Relaxed structures from a DFT study of W on Si's site at the Si core of the basal 90° Shockley partial in SiC (P63mc)

They can include metastable forms and reference structures, such as a clean host or a free molecule. Learned potentials proposed many of the starting structures, and made any amorphous part.

The defect in the dipole's cell (C448Si447W, charge -1, net moment 1 μB), relaxed in r2SCAN:
896
Lattice="19.5304 -20.1947 -1.4829 17.7455 20.1947 1.5496 0 0 12.3107" pbc="T T T"
C 7.012 -2.98 -0.083
Si 5.334 -2.254 -0.097
C 19.109 -17.969 -0.003
Si 20.903 -17.345 -0.015
C 20.987 -15.451 0.003
C 15.697 -15.42 0.017
Si 17.466 -14.801 0.014
Si 22.777 -14.826 0.004
C 17.503 -12.906 0.025
C 22.817 -12.921 0.024
Si 15.739 -12.275 0.029
Si 21.043 -12.286 0.025
Si 26.39 -12.313 0.044
C 10.43 -10.414 0.03
C 15.738 -10.395 0.039
C 21.053 -10.39 0.038
C 26.4 -10.397 0.047
Si 13.963 -9.78 0.04
Si 19.273 -9.759 0.041
Si 24.621 -9.746 0.043
C 8.648 -7.951 0.006
C 24.618 -7.831 0.049
Si 10.421 -7.358 0.039
C 31.818 -5.32 0.042
Si 6.935 -4.853 -0.031
Si 28.193 -4.579 0.046
C 33.745 -2.814 0.026
C 28.192 -2.62 0.039
Si 26.267 -2.1 0.019
Si 31.976 -2.146 0.029
C 13.941 -7.9 0.052
C 19.251 -7.863 0.053
C 29.975 -7.827 0.052
Si 15.697 -7.259 0.057
Si 21.024 -7.229 0.052
Si 26.402 -7.175 0.051
C 10.412 -5.508 0.06
C 15.644 -5.375 0.075
C 20.97 -5.338 0.063
C 26.389 -5.256 0.052
Si 12.139 -4.819 0.08
Si 17.392 -4.727 0.073
Si 22.742 -4.69 0.06
C 12.083 -2.934 0.123
C 17.275 -2.835 0.087
C 22.625 -2.797 0.069
Si 15.48 -2.219 0.106
Si 20.796 -2.186 0.075
C 15.249 -0.334 0.132
C 20.571 -0.303 0.084
Si 18.767 0.323 0.093
Si 28.823 0.543 0.117
Si 10.32 -2.408 0.152
Si 13.425 0.278 0.185
C 9.896 -0.575 0.449
C 8.309 -0.559 1.102
Si 7.89 -2.392 1.442
C 2.933 -0.318 1.431
Si 4.759 0.293 1.376
C 4.94 2.184 1.439
Si 6.778 2.768 1.442
Si 18.248 -17.333 1.54
C 23.659 -15.471 1.538
Si 20.112 -14.812 1.546
Si 7.767 -7.351 1.538
C 7.78 -5.495 1.522
C 4.439 -2.876 1.454
Si 2.715 -2.214 1.464
Si 36.689 0.333 1.54
C 6.821 4.677 1.495
Si 10.431 10.44 1.542
C 15.801 12.309 1.537
C 21.1 12.283 1.536
Si 17.585 12.932 1.533
Si 22.872 12.886 1.536
Si 12.244 12.976 1.534
C 17.646 14.824 1.518
C 22.909 14.764 1.515
Si 14.102 15.486 1.521
Si 19.436 15.452 1.51
C 19.558 17.349 1.483
Si 17.813 17.996 1.493
C 18.333 -15.44 1.55
Si 14.838 -14.775 1.558
C 14.861 -12.891 1.567
C 20.154 -12.912 1.562
C 25.49 -12.945 1.576
Si 13.094 -12.272 1.569
Si 18.384 -12.283 1.566
Si 23.713 -12.294 1.568
C 13.09 -10.404 1.577
C 18.39 -10.393 1.578
C 23.727 -10.389 1.578
Si 11.314 -9.808 1.572
Si 16.614 -9.765 1.581
Si 21.944 -9.753 1.579
Si 27.292 -9.746 1.588
C 11.302 -7.945 1.578
C 16.589 -7.875 1.594
C 21.931 -7.848 1.589
C 27.299 -7.82 1.589
Si 13.054 -7.299 1.593
Si 18.353 -7.242 1.594
Si 23.712 -7.205 1.589
Si 29.084 -7.172 1.59
C 13.019 -5.424 1.615
C 18.295 -5.355 1.607
C 23.673 -5.305 1.596
C 29.102 -5.245 1.586
Si 9.543 -4.918 1.601
Si 14.752 -4.753 1.618
Si 20.055 -4.713 1.604
Si 30.934 -4.663 1.582
Si 25.458 -4.635 1.594
C 14.649 -2.86 1.644
C 19.932 -2.821 1.612
C 31.017 -2.77 1.573
C 25.384 -2.722 1.597
Si 18.125 -2.202 1.624
Si 23.507 -2.151 1.602
Si 34.675 -2.184 1.562
Si 29.232 -2.048 1.574
C 17.912 -0.317 1.633
C 23.254 -0.273 1.608
C 34.894 -0.291 1.553
C 29.733 -0.213 1.554
Si 21.434 0.338 1.613
Si 31.468 0.385 1.559
W 26.622 0.483 1.599
C 10.508 2.085 1.644
C 15.935 2.202 1.631
C 21.253 2.23 1.603
C 31.6 2.281 1.565
C 26.438 2.47 1.584
Si 12.302 2.77 1.638
Si 17.699 2.838 1.613
Si 22.993 2.876 1.594
Si 33.367 2.885 1.56
Si 28.193 3.028 1.572
C 12.236 4.673 1.596
C 17.613 4.727 1.591
C 22.924 4.761 1.583
C 28.191 4.886 1.574
Si 8.627 5.288 1.559
Si 14.02 5.332 1.592
Si 19.379 5.365 1.585
Si 24.671 5.426 1.58
Si 29.957 5.457 1.572
C 8.637 7.22 1.553
C 13.992 7.24 1.572
C 19.338 7.259 1.57
C 24.645 7.299 1.573
C 29.96 7.328 1.578
Si 12.204 7.866 1.565
Si 17.559 7.88 1.569
Si 22.871 7.893 1.569
Si 28.182 7.92 1.577
C 12.207 9.778 1.55
C 17.551 9.771 1.554
C 22.857 9.766 1.558
Si 15.777 10.408 1.551
Si 21.09 10.396 1.553
Si 26.398 10.379 1.566
C 9.558 -3.088 1.663
Si 12.866 -2.26 1.671
Si 16.102 0.309 1.658
C 12.574 -0.377 1.752
Si 10.704 0.185 1.887
Si 7.491 0.207 2.751
C 5.62 -0.36 2.885
Si 6.935 -4.853 3.046
C 7.012 -2.98 2.995
Si 5.334 -2.254 2.981
Si 2.075 0.321 2.982
Si 28.837 0.544 2.988
C 7.685 2.105 2.97
C 2.244 2.213 3.001
Si 4.056 2.826 2.988
Si 5.931 5.333 3.036
Si 22.071 15.422 3.046
C 16.902 17.362 3.038
C 19.107 -17.969 3.076
Si 20.902 -17.346 3.064
C 20.986 -15.451 3.081
C 15.693 -15.424 3.095
Si 17.463 -14.802 3.092
Si 22.777 -14.827 3.081
C 17.502 -12.907 3.103
C 22.816 -12.921 3.102
Si 15.737 -12.277 3.108
Si 21.043 -12.286 3.103
Si 26.39 -12.313 3.121
C 10.43 -10.416 3.108
C 15.737 -10.396 3.118
C 21.053 -10.39 3.115
C 26.4 -10.397 3.124
Si 13.963 -9.78 3.118
Si 19.273 -9.76 3.119
Si 24.621 -9.746 3.12
C 8.648 -7.952 3.083
C 13.941 -7.9 3.13
C 19.251 -7.863 3.13
C 24.618 -7.831 3.127
C 29.975 -7.827 3.132
Si 10.421 -7.358 3.116
Si 15.696 -7.259 3.135
Si 21.024 -7.229 3.13
Si 26.402 -7.175 3.128
C 10.412 -5.508 3.138
C 20.97 -5.338 3.139
C 26.389 -5.256 3.132
C 31.818 -5.32 3.125
Si 17.392 -4.728 3.15
Si 22.742 -4.69 3.136
Si 28.194 -4.581 3.126
C 22.626 -2.797 3.137
C 33.745 -2.814 3.105
C 28.195 -2.624 3.121
Si 20.797 -2.187 3.146
Si 31.976 -2.146 3.109
C 20.573 -0.303 3.145
C 32.27 -0.263 3.104
Si 34.051 0.348 3.098
C 34.214 2.241 3.098
C 23.868 2.266 3.14
C 29.023 2.412 3.111
Si 9.544 2.693 3.136
Si 20.357 2.851 3.139
Si 30.776 2.948 3.108
C 9.528 4.627 3.115
C 14.934 4.711 3.135
C 20.275 4.738 3.124
C 25.551 4.836 3.126
C 30.821 4.824 3.109
Si 11.32 5.298 3.127
Si 16.708 5.354 3.127
Si 22.032 5.381 3.12
Si 27.309 5.467 3.114
C 11.311 7.22 3.106
C 16.67 7.253 3.11
C 21.995 7.268 3.109
C 27.296 7.33 3.115
Si 9.531 7.867 3.092
Si 14.885 7.874 3.108
Si 20.22 7.883 3.107
Si 25.522 7.911 3.111
C 9.538 9.789 3.081
C 14.883 9.772 3.092
C 20.208 9.768 3.094
C 25.511 9.774 3.105
Si 13.105 10.418 3.088
Si 18.439 10.404 3.09
Si 23.739 10.385 3.095
C 13.128 12.328 3.076
C 18.458 12.3 3.075
C 23.74 12.259 3.08
Si 14.921 12.945 3.074
Si 20.235 12.918 3.072
C 14.979 14.84 3.062
C 20.29 14.807 3.052
Si 16.78 15.466 3.055
C 15.644 -5.375 3.153
Si 12.139 -4.82 3.157
C 12.083 -2.934 3.201
C 17.274 -2.836 3.163
Si 10.32 -2.408 3.23
Si 15.48 -2.219 3.183
Si 26.274 -2.104 3.17
C 15.249 -0.334 3.207
Si 18.767 0.323 3.161
Si 24.076 0.382 3.163
C 13.242 2.171 3.188
C 18.603 2.216 3.151
Si 15.017 2.818 3.166
Si 25.57 2.973 3.155
C 25.924 -0.25 3.325
Si 13.425 0.279 3.262
C 9.896 -0.575 3.527
C 8.309 -0.559 4.179
C 4.439 -2.876 4.532
Si 7.891 -2.392 4.52
Si 2.715 -2.213 4.542
C 2.933 -0.318 4.51
Si 4.759 0.293 4.455
C 4.94 2.184 4.517
Si 6.778 2.768 4.519
Si 18.243 -17.335 4.618
C 23.659 -15.471 4.616
C 18.33 -15.442 4.628
Si 14.831 -14.781 4.636
Si 20.11 -14.813 4.624
C 14.858 -12.895 4.644
C 20.153 -12.913 4.639
Si 13.091 -12.276 4.647
Si 18.384 -12.284 4.644
Si 23.713 -12.294 4.645
Si 11.314 -9.809 4.65
Si 7.768 -7.352 4.616
C 7.78 -5.495 4.6
Si 34.672 -2.184 4.641
Si 29.209 -2.036 4.647
C 34.89 -0.291 4.636
C 29.604 -0.179 4.584
Si 36.687 0.333 4.621
Si 31.397 0.386 4.619
C 31.59 2.276 4.643
Si 33.36 2.88 4.638
C 6.821 4.676 4.573
Si 8.627 5.288 4.636
C 8.637 7.22 4.63
C 13.992 7.24 4.649
C 19.338 7.259 4.647
Si 12.204 7.865 4.643
Si 17.559 7.88 4.646
Si 22.869 7.894 4.647
C 12.207 9.778 4.628
C 17.551 9.771 4.632
C 22.856 9.767 4.636
Si 10.431 10.44 4.621
Si 15.777 10.408 4.629
Si 21.089 10.397 4.63
Si 26.398 10.379 4.644
C 15.801 12.309 4.615
C 21.1 12.284 4.614
Si 17.585 12.932 4.611
Si 22.872 12.887 4.614
Si 12.244 12.976 4.615
C 17.646 14.824 4.596
C 22.909 14.764 4.593
Si 14.103 15.486 4.6
Si 19.436 15.452 4.588
C 19.558 17.349 4.561
Si 17.813 17.996 4.572
C 18.012 19.892 4.559
C 25.489 -12.945 4.653
C 13.089 -10.407 4.654
C 18.39 -10.394 4.655
C 23.726 -10.389 4.656
Si 16.614 -9.765 4.659
Si 21.943 -9.755 4.657
Si 27.292 -9.745 4.666
C 11.302 -7.946 4.656
C 16.589 -7.875 4.671
C 21.928 -7.852 4.667
C 27.298 -7.819 4.667
Si 13.054 -7.299 4.67
Si 18.352 -7.242 4.672
Si 23.707 -7.21 4.667
Si 29.082 -7.169 4.671
C 13.019 -5.424 4.692
C 18.295 -5.355 4.684
C 23.664 -5.315 4.673
C 29.097 -5.239 4.669
Si 9.543 -4.918 4.678
Si 14.752 -4.752 4.696
Si 20.054 -4.713 4.68
Si 25.446 -4.652 4.676
Si 30.927 -4.655 4.662
C 9.558 -3.088 4.741
C 14.65 -2.859 4.721
C 19.932 -2.821 4.685
C 25.348 -2.763 4.683
C 31.003 -2.757 4.651
Si 12.867 -2.26 4.748
Si 18.124 -2.201 4.699
Si 23.489 -2.156 4.679
C 17.911 -0.316 4.704
C 23.203 -0.279 4.677
Si 16.102 0.309 4.733
Si 21.409 0.338 4.682
C 10.509 2.085 4.722
C 15.934 2.202 4.707
C 21.242 2.231 4.678
C 26.43 2.382 4.689
Si 12.302 2.77 4.715
Si 17.698 2.838 4.689
Si 22.982 2.878 4.677
Si 28.173 3.011 4.655
C 12.236 4.672 4.674
C 17.612 4.727 4.668
C 22.919 4.764 4.661
C 28.18 4.867 4.651
Si 14.02 5.332 4.669
Si 19.378 5.365 4.661
Si 24.665 5.433 4.661
Si 29.95 5.447 4.65
C 24.642 7.304 4.65
C 29.955 7.32 4.656
Si 28.181 7.919 4.656
C 12.575 -0.377 4.829
Si 26.63 0.523 4.901
Si 10.704 0.185 4.964
Si 7.492 0.207 5.828
C 5.621 -0.36 5.963
C 7.686 2.105 6.048
Si 20.9 -17.346 6.141
Si 6.935 -4.853 6.124
C 7.012 -2.98 6.073
Si 5.334 -2.254 6.058
Si 2.073 0.321 6.06
Si 28.767 0.536 6.136
C 2.243 2.213 6.079
Si 4.056 2.826 6.065
Si 5.931 5.333 6.114
Si 20.234 12.919 6.149
C 14.979 14.841 6.141
C 20.29 14.808 6.13
Si 22.071 15.422 6.124
Si 16.78 15.466 6.133
C 16.9 17.363 6.116
C 19.104 -17.97 6.152
C 20.985 -15.452 6.159
C 15.69 -15.426 6.173
Si 17.461 -14.804 6.169
Si 22.777 -14.827 6.159
C 17.501 -12.908 6.18
C 22.816 -12.922 6.179
Si 15.736 -12.279 6.184
Si 21.042 -12.287 6.18
Si 26.39 -12.313 6.199
C 10.429 -10.417 6.185
C 15.737 -10.397 6.195
C 21.053 -10.392 6.193
C 26.4 -10.397 6.202
Si 13.963 -9.781 6.195
Si 19.273 -9.76 6.196
Si 24.62 -9.747 6.198
C 8.649 -7.952 6.161
C 13.942 -7.901 6.207
C 19.25 -7.864 6.208
C 24.616 -7.832 6.205
C 29.974 -7.825 6.21
Si 10.421 -7.358 6.194
Si 15.697 -7.259 6.212
Si 21.022 -7.23 6.208
Si 26.401 -7.177 6.207
C 10.412 -5.508 6.216
C 15.644 -5.375 6.23
C 20.966 -5.34 6.217
C 26.384 -5.262 6.211
C 31.814 -5.317 6.201
Si 12.139 -4.819 6.235
Si 17.392 -4.727 6.227
Si 22.737 -4.693 6.213
Si 28.178 -4.564 6.203
C 17.276 -2.834 6.24
C 22.613 -2.801 6.214
C 33.737 -2.81 6.182
C 28.163 -2.589 6.195
Si 20.788 -2.185 6.223
Si 26.199 -2.066 6.23
Si 31.963 -2.145 6.188
C 20.552 -0.302 6.22
C 32.223 -0.26 6.168
Si 18.757 0.323 6.237
Si 34.023 0.349 6.168
Si 23.989 0.364 6.243
C 18.596 2.216 6.228
C 34.206 2.239 6.175
C 23.849 2.262 6.215
C 29.004 2.394 6.189
Si 9.544 2.693 6.214
Si 15.017 2.818 6.243
Si 20.349 2.852 6.217
Si 30.76 2.934 6.185
Si 25.56 2.969 6.218
C 9.528 4.627 6.193
C 14.934 4.71 6.212
C 20.271 4.739 6.202
C 25.54 4.835 6.198
C 30.813 4.813 6.187
Si 11.32 5.297 6.204
Si 16.709 5.354 6.205
Si 22.028 5.383 6.198
Si 27.301 5.459 6.193
C 11.311 7.22 6.184
C 16.671 7.252 6.188
C 21.994 7.27 6.186
C 27.294 7.325 6.193
Si 9.531 7.867 6.17
Si 14.885 7.873 6.185
Si 20.219 7.884 6.184
Si 25.52 7.911 6.189
C 9.538 9.788 6.16
C 14.883 9.772 6.17
C 20.207 9.768 6.171
C 25.511 9.773 6.182
Si 13.106 10.418 6.166
Si 18.438 10.404 6.168
Si 23.739 10.385 6.173
C 13.128 12.328 6.155
C 18.458 12.3 6.153
C 23.74 12.259 6.157
Si 14.921 12.946 6.152
C 12.083 -2.934 6.279
Si 10.32 -2.408 6.308
Si 15.481 -2.218 6.26
C 15.251 -0.333 6.284
C 25.721 -0.241 6.297
Si 13.426 0.279 6.339
C 13.243 2.171 6.265
C 9.897 -0.575 6.604
C 8.309 -0.559 7.257
Si 4.76 0.293 7.532
C 4.439 -2.876 7.61
Si 7.891 -2.392 7.598
Si 2.715 -2.214 7.62
C 2.934 -0.318 7.587
C 4.94 2.184 7.595
Si 6.778 2.768 7.597
C 19.557 17.349 7.639
Si 17.812 17.996 7.65
C 18.01 19.892 7.638
Si 18.242 -17.335 7.695
C 23.659 -15.471 7.693
C 18.33 -15.442 7.705
Si 14.83 -14.782 7.714
Si 20.11 -14.813 7.701
C 14.858 -12.896 7.722
C 20.153 -12.913 7.717
C 25.489 -12.945 7.731
Si 13.091 -12.276 7.723
Si 18.383 -12.284 7.721
Si 23.713 -12.295 7.723
C 13.089 -10.407 7.731
C 18.389 -10.394 7.733
C 23.726 -10.39 7.734
Si 11.314 -9.809 7.726
Si 16.614 -9.765 7.735
Si 21.942 -9.755 7.734
Si 27.293 -9.746 7.744
C 11.303 -7.946 7.733
C 16.588 -7.875 7.749
C 21.927 -7.853 7.744
C 27.298 -7.821 7.745
Si 7.768 -7.352 7.694
Si 13.054 -7.299 7.747
Si 18.352 -7.242 7.749
Si 23.706 -7.21 7.745
Si 29.08 -7.164 7.746
C 7.78 -5.495 7.677
C 29.091 -5.231 7.742
Si 30.923 -4.653 7.738
Si 25.441 -4.65 7.749
C 30.995 -2.758 7.729
Si 34.666 -2.183 7.717
Si 29.196 -2.028 7.729
C 34.872 -0.29 7.708
C 29.608 -0.182 7.709
Si 36.677 0.333 7.695
Si 31.387 0.38 7.714
C 31.585 2.272 7.721
C 26.411 2.389 7.745
Si 22.974 2.879 7.749
Si 33.354 2.878 7.716
Si 28.155 2.998 7.731
C 6.821 4.676 7.651
C 17.612 4.727 7.746
C 22.914 4.765 7.738
C 28.175 4.86 7.729
Si 8.627 5.288 7.714
Si 14.02 5.332 7.747
Si 19.378 5.365 7.74
Si 24.662 5.432 7.735
Si 29.944 5.441 7.728
C 8.637 7.219 7.708
C 13.992 7.24 7.727
C 19.338 7.259 7.725
C 24.64 7.304 7.728
C 29.954 7.316 7.733
Si 12.204 7.866 7.721
Si 17.558 7.88 7.724
Si 22.868 7.895 7.724
Si 28.18 7.916 7.732
C 12.207 9.778 7.706
C 17.55 9.771 7.71
C 22.856 9.768 7.713
Si 10.43 10.44 7.699
Si 15.777 10.408 7.707
Si 21.089 10.397 7.708
Si 26.398 10.378 7.721
C 15.801 12.31 7.693
C 21.1 12.284 7.691
Si 17.585 12.933 7.689
Si 22.872 12.886 7.692
Si 12.243 12.978 7.692
C 17.646 14.825 7.674
C 22.909 14.764 7.67
Si 14.099 15.488 7.678
Si 19.436 15.452 7.665
C 13.019 -5.424 7.77
C 18.294 -5.355 7.763
C 23.66 -5.315 7.751
Si 9.543 -4.919 7.756
Si 14.753 -4.752 7.774
Si 20.054 -4.712 7.759
C 9.558 -3.088 7.819
C 14.651 -2.859 7.799
C 19.931 -2.819 7.766
C 25.33 -2.764 7.752
Si 12.868 -2.26 7.826
Si 18.124 -2.2 7.779
Si 23.469 -2.153 7.757
C 17.911 -0.315 7.787
C 23.135 -0.284 7.761
Si 16.102 0.309 7.813
Si 21.376 0.337 7.765
Si 26.584 0.508 7.787
C 10.509 2.085 7.8
C 15.933 2.202 7.785
C 21.231 2.232 7.757
Si 12.303 2.769 7.793
Si 17.696 2.837 7.768
C 12.236 4.672 7.752
C 12.576 -0.377 7.907
Si 10.705 0.185 8.042
Si 7.492 0.207 8.906
C 5.621 -0.36 9.041
Si 5.334 -2.254 9.136
Si 2.073 0.321 9.135
C 7.686 2.105 9.125
Si 4.056 2.826 9.142
C 19.107 -17.97 9.229
Si 20.902 -17.346 9.218
C 20.986 -15.451 9.236
C 15.692 -15.424 9.25
Si 17.463 -14.803 9.246
Si 22.777 -14.827 9.236
C 8.648 -7.952 9.239
Si 6.935 -4.853 9.202
C 7.012 -2.98 9.15
C 25.702 -0.242 9.246
C 2.243 2.213 9.156
Si 5.931 5.333 9.191
Si 9.531 7.867 9.247
C 9.538 9.788 9.237
C 14.882 9.772 9.248
C 20.207 9.768 9.249
Si 13.105 10.418 9.243
Si 18.438 10.404 9.246
C 13.128 12.329 9.232
C 18.458 12.3 9.23
C 23.74 12.259 9.235
Si 14.92 12.947 9.229
Si 20.235 12.919 9.227
C 14.977 14.841 9.217
C 20.291 14.808 9.208
Si 22.071 15.422 9.201
Si 16.778 15.467 9.21
C 16.896 17.364 9.193
C 17.502 -12.908 9.258
C 22.816 -12.921 9.257
Si 15.737 -12.277 9.261
Si 21.042 -12.287 9.258
Si 26.39 -12.313 9.277
C 10.43 -10.416 9.263
C 15.737 -10.396 9.272
C 21.053 -10.392 9.271
C 26.4 -10.397 9.28
Si 13.963 -9.78 9.272
Si 19.273 -9.76 9.274
Si 24.62 -9.747 9.275
C 13.942 -7.9 9.285
C 19.25 -7.864 9.286
C 24.616 -7.832 9.282
C 29.974 -7.825 9.285
Si 10.421 -7.358 9.271
Si 15.697 -7.259 9.29
Si 21.022 -7.23 9.285
Si 26.401 -7.177 9.283
C 10.412 -5.508 9.293
C 15.644 -5.375 9.308
C 20.966 -5.34 9.295
C 26.384 -5.262 9.284
C 31.814 -5.317 9.277
Si 12.139 -4.819 9.312
Si 17.393 -4.727 9.306
Si 22.736 -4.693 9.293
Si 28.178 -4.562 9.281
C 17.276 -2.834 9.32
C 22.612 -2.801 9.301
C 33.736 -2.81 9.26
C 28.162 -2.587 9.276
Si 15.481 -2.218 9.339
Si 20.788 -2.184 9.307
Si 26.196 -2.063 9.276
Si 31.962 -2.146 9.263
C 20.55 -0.302 9.316
C 32.221 -0.261 9.26
Si 18.756 0.323 9.325
Si 34.021 0.348 9.251
Si 23.979 0.365 9.283
Si 28.736 0.529 9.277
C 13.243 2.171 9.344
C 18.596 2.216 9.309
C 34.206 2.239 9.252
C 23.846 2.263 9.285
C 29 2.389 9.265
Si 9.544 2.693 9.291
Si 15.017 2.818 9.322
Si 20.349 2.852 9.296
Si 30.755 2.929 9.261
Si 25.557 2.97 9.272
C 9.528 4.626 9.271
C 14.934 4.71 9.291
C 20.271 4.739 9.281
C 25.539 4.837 9.272
C 30.811 4.811 9.266
Si 11.32 5.297 9.282
Si 16.709 5.354 9.283
Si 22.028 5.383 9.275
Si 27.301 5.458 9.269
C 11.311 7.22 9.261
C 16.671 7.252 9.266
C 21.994 7.27 9.265
C 27.294 7.324 9.27
Si 14.885 7.873 9.263
Si 20.219 7.884 9.263
Si 25.52 7.911 9.266
C 25.511 9.773 9.26
Si 23.739 10.385 9.251
C 12.083 -2.934 9.356
Si 10.32 -2.408 9.385
C 15.252 -0.333 9.364
Si 13.426 0.279 9.418
C 9.897 -0.575 9.682
C 8.309 -0.559 10.335
Si 4.759 0.293 10.609
Si 26.622 0.519 10.645
C 4.439 -2.875 10.687
Si 7.891 -2.392 10.675
Si 2.714 -2.214 10.697
C 2.933 -0.318 10.663
C 4.94 2.184 10.672
Si 6.778 2.768 10.674
C 6.821 4.676 10.728
C 22.909 14.764 10.748
Si 19.436 15.452 10.743
C 19.557 17.349 10.716
Si 17.812 17.996 10.726
C 18.01 19.892 10.71
Si 18.248 -17.333 10.772
C 23.659 -15.471 10.771
C 18.333 -15.44 10.782
Si 14.837 -14.775 10.791
Si 20.112 -14.812 10.779
C 14.861 -12.891 10.799
C 20.154 -12.912 10.794
C 25.489 -12.945 10.809
Si 13.094 -12.272 10.8
Si 18.384 -12.283 10.798
Si 23.713 -12.294 10.8
C 13.09 -10.404 10.808
C 18.39 -10.393 10.811
C 23.726 -10.389 10.812
Si 11.314 -9.808 10.804
Si 16.614 -9.765 10.813
Si 21.943 -9.755 10.812
Si 27.292 -9.745 10.821
C 11.302 -7.945 10.811
C 16.588 -7.874 10.827
C 21.927 -7.852 10.822
C 27.298 -7.819 10.822
Si 7.768 -7.351 10.771
Si 13.054 -7.299 10.825
Si 18.352 -7.242 10.827
Si 23.707 -7.21 10.822
Si 29.082 -7.168 10.822
C 7.78 -5.495 10.755
C 13.019 -5.424 10.847
C 18.295 -5.355 10.841
C 23.663 -5.315 10.829
C 29.096 -5.238 10.816
Si 9.543 -4.919 10.834
Si 20.055 -4.713 10.838
Si 25.445 -4.652 10.821
Si 30.926 -4.655 10.814
C 19.932 -2.82 10.848
C 25.345 -2.765 10.82
C 31.002 -2.757 10.806
Si 23.486 -2.155 10.835
Si 34.672 -2.184 10.793
Si 29.208 -2.032 10.813
C 23.188 -0.28 10.846
C 34.889 -0.291 10.78
C 29.604 -0.179 10.835
Si 36.686 0.333 10.77
Si 31.395 0.384 10.811
C 21.24 2.231 10.836
C 31.59 2.275 10.799
C 26.422 2.386 10.799
Si 17.698 2.838 10.848
Si 22.98 2.878 10.821
Si 33.359 2.879 10.793
Si 28.167 3.007 10.803
C 12.236 4.672 10.829
C 17.612 4.727 10.825
C 22.918 4.764 10.816
C 28.179 4.865 10.808
Si 8.627 5.288 10.792
Si 14.02 5.332 10.825
Si 19.379 5.365 10.819
Si 24.664 5.434 10.808
Si 29.948 5.445 10.805
C 8.637 7.219 10.785
C 13.992 7.24 10.805
C 19.338 7.259 10.804
C 24.641 7.305 10.806
C 29.955 7.319 10.811
Si 12.204 7.866 10.799
Si 17.559 7.88 10.802
Si 22.869 7.895 10.802
Si 28.18 7.918 10.809
C 12.207 9.778 10.783
C 17.551 9.771 10.787
C 22.856 9.768 10.791
Si 10.43 10.441 10.775
Si 15.777 10.408 10.784
Si 21.089 10.397 10.786
Si 26.398 10.378 10.799
C 15.801 12.31 10.77
C 21.1 12.284 10.769
Si 17.585 12.933 10.766
Si 22.872 12.886 10.769
Si 12.243 12.978 10.768
C 17.646 14.825 10.751
Si 14.099 15.488 10.754
Si 14.752 -4.752 10.851
C 9.558 -3.088 10.896
C 14.65 -2.859 10.877
Si 12.867 -2.26 10.904
Si 18.125 -2.201 10.859
C 17.912 -0.316 10.871
Si 16.102 0.309 10.894
Si 21.402 0.337 10.851
C 10.509 2.085 10.877
C 15.934 2.202 10.865
Si 12.302 2.769 10.871
C 12.575 -0.377 10.985
Si 10.704 0.185 11.12
Si 7.492 0.207 11.984
C 5.62 -0.36 12.118
C 25.887 -0.255 12.202
Si 2.074 0.321 12.213
C 7.685 2.105 12.203
C 2.244 2.213 12.233
Si 4.056 2.826 12.22
C 32.271 -0.263 12.326
Si 34.05 0.348 12.322
C 34.213 2.24 12.329
C 29.021 2.41 12.34
Si 30.774 2.946 12.335
Si 25.565 2.976 12.329
C 9.528 4.627 12.348
C 25.549 4.838 12.345
C 30.82 4.823 12.344
Si 5.931 5.333 12.269
Si 27.309 5.466 12.346
C 11.311 7.22 12.339
C 16.671 7.252 12.343
C 21.995 7.268 12.343
C 27.296 7.329 12.348
Si 9.531 7.867 12.325
Si 14.885 7.873 12.341
Si 20.22 7.883 12.34
Si 25.521 7.911 12.344
C 9.538 9.788 12.314
C 14.883 9.772 12.325
C 20.208 9.768 12.327
C 25.511 9.774 12.338
Si 13.105 10.418 12.32
Si 18.439 10.404 12.323
Si 23.739 10.385 12.329
C 13.128 12.327 12.308
C 18.458 12.3 12.308
C 23.74 12.259 12.313
Si 14.921 12.946 12.306
Si 20.235 12.919 12.305
C 14.979 14.84 12.294
C 20.291 14.808 12.285
Si 22.071 15.422 12.279
Si 16.779 15.466 12.287
C 16.9 17.363 12.27
Si 24.064 0.379 12.356
C 13.242 2.171 12.421
C 18.602 2.216 12.388
C 23.864 2.266 12.359
Si 9.544 2.693 12.369
Si 15.017 2.818 12.4
Si 20.356 2.851 12.375
C 14.934 4.711 12.368
C 20.275 4.738 12.36
Si 11.32 5.298 12.36
Si 16.709 5.354 12.361
Si 22.032 5.381 12.354
C 18.012 19.892 13.788
